DFT results

Task: estimate the r²SCAN result for KLiTe in P4/nmm, tetragonal.
Answer: computed band gap E_g 3.09 eV